Formula, Space group, Theory, Result
RhSi₂, Cmce, r²SCAN, mean Bader charge (Rh) -1.28 e; mean Bader charge (Si) 0.64 e
CdNiCl₅, C2/c, r2SCAN+U, mean Bader charge (Cd) 1.23 e; mean Bader charge (Ni) 1.17 e; mean Bader charge (Cl) -0.48 e
Ni3Cu2Al3, P-1, r²SCAN, mean Bader charge (Ni) -1.19 e; mean Bader charge (Cu) -0.89 e; mean Bader charge (Al) 1.78 e
AgNiBr₄, P2/m, r2SCAN+U+rVV10, mean Bader charge (Ag) 0.64 e; mean Bader charge (Ni) 1.02 e; mean Bader charge (Br) -0.42 e
Lu₂Co₂Al, Immm, r²SCAN, mean Bader charge (Lu) 1.42 e; mean Bader charge (Co) -1.69 e; mean Bader charge (Al) 0.55 e
Ca₁₀(PO₄)₆S, P3̄, r²SCAN, mean Bader charge (Ca) 1.65 e; mean Bader charge (P) 3.87 e; mean Bader charge (O) -1.59 e; mean Bader charge (S) -1.50 e
NH₄Ho(SO₄)₂·H₂O, P2₁/c, r²SCAN, mean Bader charge (N) -1.15 e; mean Bader charge (H) 0.55 e; mean Bader charge (Ho) 2.35 e; mean Bader charge (S) 4.10 e; mean Bader charge (O) -1.41 e
BaSrPbO4, Cmcm, r²SCAN, mean Bader charge (Ba) 1.55 e; mean Bader charge (Sr) 1.63 e; mean Bader charge (Pb) 2.11 e; mean Bader charge (O) -1.32 e
GaTi₃VSe₈, R3m, r²SCAN, mean Bader charge (Ga) 1.08 e; mean Bader charge (Ti) 1.67 e; mean Bader charge (V) 1.30 e; mean Bader charge (Se) -0.92 e
Hf₂RhGa₃, Cm, r²SCAN, mean Bader charge (Hf) 1.51 e; mean Bader charge (Rh) -1.48 e; mean Bader charge (Ga) -0.51 e
YPdSn2, P4/nmm, r²SCAN, mean Bader charge (Y) 1.71 e; mean Bader charge (Pd) -1.17 e; mean Bader charge (Sn) -0.27 e
pyrochlore neodymium zirconium oxide, -, r²SCAN, mean Bader charge (Nd) 2.24 e; mean Bader charge (Zr) 2.69 e; mean Bader charge (O) -1.41 e
ScMnZn₄, F4̄3m, r²SCAN, mean Bader charge (Sc) 1.50 e; mean Bader charge (Mn) 0.30 e; mean Bader charge (Zn) -0.45 e
LaPaS₃, Pnma, r²SCAN, mean Bader charge (La) 1.81 e; mean Bader charge (Pa) 2.02 e; mean Bader charge (S) -1.28 e
Ni₃Pt₂, P1̄, r²SCAN, mean Bader charge (Ni) 0.28 e; mean Bader charge (Pt) -0.41 e
ZrV₂Ru₃, P4/mmm, r²SCAN, mean Bader charge (Zr) 1.32 e; mean Bader charge (V) 1.14 e; mean Bader charge (Ru) -1.20 e
Cu₂Nb₈O₂₁, C2/m, r²SCAN, mean Bader charge (Cu) 0.84 e; mean Bader charge (Nb) 2.87 e; mean Bader charge (O) -1.17 e
Tutton salt K₂Mg(SeO₄)₂·6H₂O, -, r²SCAN, mean Bader charge (K) 0.90 e; mean Bader charge (Mg) 1.78 e; mean Bader charge (H) 0.64 e; mean Bader charge (Se) 2.95 e; mean Bader charge (O) -1.22 e
Na2NiO3, Fddd, r2SCAN+U, mean Bader charge (Na) 0.85 e; mean Bader charge (Ni) 1.49 e; mean Bader charge (O) -1.07 e
Ho₆MnTe₂, P6̄2m, r2SCAN+rVV10, mean Bader charge (Ho) 0.94 e; mean Bader charge (Mn) -2.21 e; mean Bader charge (Te) -1.71 e
CsPu₂F₈, C2/m, r2SCAN+U, mean Bader charge (Cs) 0.94 e; mean Bader charge (Pu) 2.62 e; mean Bader charge (F) -0.77 e
Y₆PtP₂S₃, C2/m, r²SCAN, mean Bader charge (Y) 1.81 e; mean Bader charge (Pt) -2.13 e; mean Bader charge (P) -1.99 e; mean Bader charge (S) -1.58 e
CaScMo₂O₈, I4̄, r2SCAN+U, mean Bader charge (Ca) 1.63 e; mean Bader charge (Sc) 2.18 e; mean Bader charge (Mo) 2.70 e; mean Bader charge (O) -1.15 e
Y₁₁Ir₄Zn₉, Cmmm, r²SCAN, mean Bader charge (Y) 1.54 e; mean Bader charge (Ir) -1.95 e; mean Bader charge (Zn) -1.02 e